KAlSbH in P3m1
functional: r2SCAN+rVV10
mean atomic volume: 24.6 Å3/atom